{"formula": "MoCu5", "sg": "P6322", "xc": "GGA-PBE", "remark": "doubtful: the average over energy may be far from the value at the Fermi level itself, and can even change the other way", "density of states within about 0.4 eV of the Fermi level [states/eV per atom]": 0.782}
{"formula": "CoPt", "sg": "P63/mmc", "case": "spins alternating (0001) planes", "xc": "WC", "calculated band gap [eV]": 0.00, "expt.": "CoPt (P4/mmm): band gap 0 eV (metallic, no gap)"}
{"formula": "Ru₂MoZrN₂", "sg": "P4mm", "xc": "GGA-PBE", "remark": "doubtful: it includes the strain energy of another functional's geometry", "formation energy [eV per atom]": 0.24}
{"formula": "Sc2AlGaO6", "sg": "R3", "xc": "MACE-MPA-0 (machine-learned potential)", "formation energy [eV per atom]": -3.07}